{"compound": "C2H8AuClN4S2", "space_group": "C2/c, monoclinic", "method": "r2SCAN+rVV10 shifted to the HSE06 gap", "refractive index at long wavelengths": 1.92, "electronic permittivity": 3.69, "refractive index at 589 nm": 1.98, "birefringence at long wavelengths": 0.281, "birefringence at 589 nm": 0.321, "Abbe number": 19}